DFT results

At the RPBE on r2SCAN geometries level, K diffusion via vacancies in Ru₂Al₃ (space group I4/mmm, no. 139) (substitutional on the Al site, paired with V_Al) (remark: not checked against measurements) shows an impurity–vacancy binding energy (positive if attractive) of 1.02 eV.